First-principles data

C15 YFe<sub>2</sub>
functional: r2SCAN meta-GGA
number of electrons in occupied 4d states per Y atom: 2.4
yttrium 4d band centre (filled states only, Fermi level at zero): -1.70 eV
number of electrons in occupied 3d states per Fe atom: 6.8
iron 3d band centre (filled states only, Fermi level at zero): -2.01 eV